Simulation summary

crystal & space group & method & distance to the next valence band of its spin [eV] \\
\hline
Ag2Mn3Br8 & R-3m & r²SCAN+U+rVV10 & 0.00 \\